Within r2SCAN, CsLiThF<sub>6</sub> (P312) is found to have an electronic band gap at the r2SCAN level without SOC of 7.02 eV.

SnVO(PO<sub>4</sub>) (P-1) was studied in r2SCAN+U, where its hole mass m<sub>h</sub> at 2° off the b-axis equals 0.81 mₑ and its effective hole mass along a direction 8° from the a axis equals 12 mₑ.